HSE06 hybrid DFT predicts that a dangling bond on a Ga atom bonded to three N, with F added, near the interface of Si₃N₄ on the polar orientations of GaN (distance from interface 1 0.6 Å, within GaN, (0001) Ga-face in contact with Si₃N₄) (remark: one site in one model; the passivant also bonds to other atoms) has a total spin magnetisation in charge state +1 of 1 μ_B, a F–Si bond length, the shortest bond of the F atom, in charge state +1 of 1.835 Å, an IAO charge on the fluorine atom (q = +1) of -0.48 e and a largest atomic Hirshfeld spin population, on N, charge state +1 of 0.58 μ_B.

HSE06 hybrid DFT predicts that a Si vacancy near the interface of nitrided SiO₂ on the polar faces of 4H-SiC (6.4 Å into the 4H-SiC from interface 2, the C face, (000-1), of 4H-SiC against nitrided SiO2, at a site bonded to 4 C) (remark: one site in one model) has a total spin magnetisation in charge state -1 of 3 μ_B, a shortest C-C distance across the vacancy in charge state -1 of 3.31 Å and a largest atomic Hirshfeld spin population, on C, charge state -1 of 0.49 μ_B.